DFT results

Q: What does r2SCAN give for IrSbS in Pca21?
A: The modulus of elasticity in shear is 97.8 GPa, the Young's modulus is 242 GPa, the Poisson's ratio is 0.24, the D_calc is 10.3 g/cc, the B is 153 GPa and the universal elastic anisotropy index is 0.21.
In the lab, IrSbS (pyrite type, P213) shows a density of 10.45 g/cm³ (298 K, ordered, X-ray density).

Q: What does r2SCAN give for Al7Ba2Ge in P-4m2?
A: The modulus of elasticity in shear is 36.8 GPa, the Young's modulus is 90.2 GPa, the Poisson's ratio is 0.22, the D_calc is 3.77 g/cc, the B is 54.4 GPa and the universal elastic anisotropy index is 0.23.

Task: estimate the r2SCAN result for FePd8 in I4/mmm.
Answer: modulus of elasticity in shear 64.7 GPa, Young's modulus 174 GPa, Poisson's ratio 0.34, D_calc 11.4 g/cc, B 186 GPa and universal elastic anisotropy index 1.1

Task: estimate the r2SCAN result for Al3Ag2IrZr2Hf in Amm2.
Answer: modulus of elasticity in shear 59.5 GPa, Young's modulus 156 GPa, Poisson's ratio 0.31, D_calc 8.64 g/cc, B 136 GPa and universal elastic anisotropy index 0.70

Task: estimate the r2SCAN+U result for Mn3YSr2O8 in P4/mmm.
Answer: modulus of elasticity in shear 78.6 GPa, Young's modulus 199 GPa, Poisson's ratio 0.27, D_calc 5.41 g/cc, B 138 GPa and universal elastic anisotropy index 0.48

Q: What does r2SCAN give for RuNi3La2Si4 in P-4m2?
A: The modulus of elasticity in shear is 78.6 GPa, the Young's modulus is 197 GPa, the Poisson's ratio is 0.25, the D_calc is 6.77 g/cc, the B is 133 GPa and the universal elastic anisotropy index is 0.35.

Task: estimate the r2SCAN result for Ag3F4 in I-42d.
Answer: modulus of elasticity in shear 13.0 GPa, Young's modulus 36.3 GPa, Poisson's ratio 0.40, D_calc 7.03 g/cc, B 57.5 GPa and universal elastic anisotropy index 3.1

Task: estimate the r2SCAN+rVV10 result for CsCl-type potassium iodide.
Answer: modulus of elasticity in shear 8.8 GPa, Young's modulus 22.3 GPa, Poisson's ratio 0.28, D_calc 3.62 g/cc, B 16.6 GPa and universal elastic anisotropy index 1.9
In the lab, it shows a bulk modulus of 24.2 GPa (8-coordinate, high-pressure phase). In the lab, KI (B1, Fm-3m) shows a density of 3.13 g/cm³. In the lab, KI (Fm-3m) shows a shear modulus of 6.21 GPa, a Young's modulus of 15 GPa (polycrystal, 298 K) and a Poisson's ratio of 0.3.